DFT results

| Compound | Symmetry | Case | Theory | Remark | Result |
|---|---|---|---|---|---|
| Cd1 I4 Nb1 | C2/m | - | LAK | doubtful: it includes the strain energy of another functional's geometry | E_f -0.60 eV per atom |
| Cs2 I2 O1 S5 | Cm | - | HSE06 | - | theoretical E_g 2.37 eV |
| F6 K1 Na1 Ti1 | P312 | +3% (10-10) biaxial strain | PET-OMat-S (machine-learned potential) | - | mean atomic volume 17.9 Å3/atom |
| Cu2 O2 Sr1 | I41/amd | +1.5% (001) biaxial strain | r2SCAN | - | mean atomic volume 14.9 Å3/atom |
| As2 Bi4 S1 Se3 | Cm | - | SevenNet-l3i5 (machine-learned potential) | - | bulk modulus B 19 GPa |
| YSH | P63/mmc | +1% biaxial strain in the (11-20) plane | HSE06 | - | lowest zone-centre optic mode frequency (negative when imaginary) 121.2 cm⁻¹ |
| Cu1 Ni1 Pb2 | P-3m1 | - | HSE06 | - | mean atomic volume 19.6 Å3/atom |
| Mo5 Y1 | P4/mmm | - | r2SCAN | - | ρλ along the c-axis 19.53 10⁻¹⁶ Ω m² |
| Hg2Zn3SSe4 | R3m | - | PET-OMAD-S (machine-learned potential) | - | mean atomic volume 24.1 Å3/atom |
| Mo1 Rh1 Ta1 Ti1 | P4mm | - | r2SCAN | - | average DOS within approximately ±0.2 eV of the Fermi level 0.495 states/eV per atom; mean carrier speed at the Fermi energy 3.233 10⁵ m/s; isotropically averaged Drude plasma energy 3.463 eV; in-plane Drude plasma frequency 3.841 eV; directionally averaged resistivity–mean free path product 19.32 10⁻¹⁶ Ω m²; ρλ perpendicular to the c-axis 15.65 10⁻¹⁶ Ω m² |
| SrNi2Ge | P63/mmc | - | LAK | doubtful: it includes the strain energy of another functional's geometry | E_f -0.34 eV per atom |
| Hg1 Se1 Te1 Zn1 | Cc | - | Stillinger-Weber (force field) | - | bulk modulus B 56 GPa |
| Cu1 Hf1 Nb1 Ti1 | P4mm | keeping the HfTiNbAu lattice | PBEsol | - | intrinsic resistivity at 300 K 48.0 micro-ohm cm |
| In1 Mg4 Nb1 O8 | F-43m | - | PBEsol | - | mean atomic volume 11.4 Å3/atom |
| In3 P1 Se2 Te2 Zn1 | P1 | - | r2SCAN+rVV10+SOC | doubtful: it includes the strain energy of another functional's geometry | E_f -0.53 eV per atom |
| As1 In4 N1 P1 Sb1 | Cm | - | HISS+SOC | - | mean atomic volume 24.7 Å3/atom |
| As2 Se1 Te2 | Immm | - | LDA (VWN) | - | average DOS within approximately ±0.2 eV of the Fermi level 0.487 states/eV per atom |
| Al2 As3 In2 P1 | P-4m2 | - | PET-OMAD-S (machine-learned potential) | - | bulk modulus B 62 GPa |
| Fe1 Nb1 V1 | Imma | - | revTPSS | doubtful: it includes the strain energy of another functional's geometry | E_f -0.14 eV per atom |
| Nb1 Ni2 | Fd-3m | - | MACE-MPA-0 (machine-learned potential) | - | mean atomic volume 13.1 Å3/atom |
| Pb1 Ti1 | Cmcm | - | r2SCAN | - | ρ 9.656 g/cm^3; nearest-neighbor distance averaged over all atoms 2.891 angstrom; unit-cell parameter a 4.097 angstrom; unit-cell parameter b 10.53 angstrom; cell length c 4.067 angstrom; mean bond length between the Ti site and its 9 nearest neighbours 2.964 angstrom |
| Nb1 W3 | Immm | - | PBEsol | - | mean atomic volume 16.1 Å3/atom |
| Bi1 Mg1 O3 | R-3 | +2% (10-10) biaxial strain | r2SCAN | without LO-TO splitting | ω_max(Γ) 555 cm⁻¹ |
| Be2 Se1 Te3 Zn2 | Cm | - | r2SCAN | - | mean bond length between the Be site and its 4 nearest neighbours 2.417 angstrom |
| tetragonal YC2 | I4/mmm | -2% biaxial strain in the (001) plane | HSE06 | - | lowest zone-centre optic mode frequency (negative when imaginary) 367.4 cm⁻¹ |
| La3GaC | Pm-3m | - | PBEsol | - | Poisson's ratio (Voigt–Reuss–Hill average) 0.261; polycrystalline longitudinal sound velocity 4.116 km/s; polycrystalline shear wave velocity 2.342 km/s; Debye temperature Θ_D from the average sound velocity 259.7 K |
| Mn1 Pt1 | Pm-3m | keeping the NiMn lattice | MACE-MPA-0 (machine-learned potential) | without LO-TO splitting | ω_max(Γ) 270 cm⁻¹ |
| B3P2Sb | Imm2 | - | HSE06 | - | theoretical direct band gap 1.436 eV |
| BaRh3Al2 | P6/mmm | - | PBEsol+DMFT | - | max. long-lived d moment (PM state) 0.051 μB; instantaneous d-shell moment (maximum over sites) 1.073 μB; quasiparticle mass enhancement 1.085 |
| Fe1 Ga2 S4 | P-42m | - | PBEsol | not the ground state | average DOS within approximately ±0.2 eV of the Fermi level 0.284 states/eV per atom; DOS spin polarization near E_F -99.96 %; G_VRH 30.24 GPa; E_Hill 76.36 GPa; single-crystal elastic constant C11 78.31 GPa; single-crystal elastic constant C12 48.08 GPa |
| Ge7 Pb1 | I-42m | - | r2SCAN | - | lowest zone-centre optic mode frequency (negative when imaginary) 59.64 cm⁻¹ |
| AlNbO4 | I-4m2 | started as Imm2 | SCAN+rVV10 | - | mean atomic volume 11.3 Å3/atom |